Crystal	Space group	Method	Result
rhombohedral BiCd2SbO6	R3, no. 146	hybrid DFT (HSE06)	calculated minimum vertical gap between the valence and conduction bands 3.60 eV; calculated band-gap energy (incl. SOC) 3.04 eV
rhombohedral NaNbN2	R-3m, no. 166	r2SCANh	volume per atom 11.8 Å³ per atom